First-principles data

compound & functional & remark & forward barrier E$_{a}$,fwd, referenced to the adsorbed reactant [eV] \\
\hline
AlH$_{2}$(ads) → AlH(ads) + H(ads) on Al/Cu-terminated η2-CuAl(001) in the b < c < a axis setting & r2SCAN+rVV10//rev-vdW-DF2 & the same calculation in rev-vdW-DF2 missed its lab check & 0.60 \\